First-principles data

- hydrogen interstitial in melt-quenched amorphous InGaZnO4 (3 K/ps), charge -1, H coordinated by 2 In (1.75 Å, 1.91 Å), nearest-neighbour O of H at 2.40 Å: DFT (r2SCAN) (remark: a learned potential made the glass; this method's wavenumbers just missed their lab check) highest harmonic wavenumber of H 1909 cm-1, Bader charge of H -0.41 e